formula	space group	method	remark	magnetization M [μB per atom]
GaZn<sub>3</sub>Ba	I4mm	DFT-r2SCAN	-	0.00
SnSr<sub>2</sub>BaSeS<sub>3</sub>	Cm	r2SCAN+rVV10	-	0.00
ZnAl2TiN4	Pc	DFT-r2SCAN	-	0.00
RhTlSe<sub>2</sub>	R-3m	DFT-r2SCAN	-	0.00
Sr2Ca2Dy2NiAl2O11	C2/m	DFT-r2SCAN	4f moments left out	0.00
SnHgNaRbTe<sub>4</sub>	I-4	DFT-r2SCAN	-	0.00
Ti<sub>5</sub>Cr<sub>4</sub>GeO<sub>18</sub>	P-1	HSEsol	-	0.00
Be<sub>3</sub>Nb<sub>2</sub>Si	R-3m	DFT-r2SCAN	-	0.00
2H ε-gallium selenide	-	vdW-DF3-opt2	-	0.00
AuSbSe	Pca2<sub>1</sub>	r2SCAN+D4	-	0.00
defect chalcopyrite Al<sub>2</sub>HgS<sub>4</sub>	-	DFT-HSE06	-	0.00
W2TeS3	Cm	r2SCAN+rVV10	-	0.00
Ca<sub>2</sub>OBr<sub>2</sub>	P2<sub>1</sub>/m	DFT-r2SCAN	-	0.00
AlCu<sub>2</sub>Li	P6<sub>3</sub>/mmc	DFT-r2SCAN	-	0.00
ZnBaOSe	R3m	rev-vdW-DF2	-	0.00
Tc<sub>7</sub>MoZr<sub>3</sub>Sc	Pmm2	DFT-r2SCAN	-	0.00
PtNiO<sub>3</sub>	R-3	r2SCAN+U	-	0.00
lanthanum silver oxysulfide	P4/nmm	DFT-r2SCAN	-	0.00
TcMo<sub>2</sub>	P-3m1	DFT-r2SCAN	-	0.00
Pd<sub>7</sub>S<sub>8</sub>	P-4	DFT-r2SCAN	-	0.00
Al<sub>2</sub>MgSiP<sub>4</sub>	I-4	DFT-r2SCAN	-	0.00
TlF	P4/nmm	r2SCAN+rVV10	-	0.00
ordered W<sub>0.5</sub>Mo<sub>0.5</sub>N<sub>2</sub>	P-6m2	DFT-r2SCAN	-	0.00
La<sub>5</sub>Sr<sub>4</sub>C<sub>18</sub>	C2/m	DFT-r2SCAN	-	0.00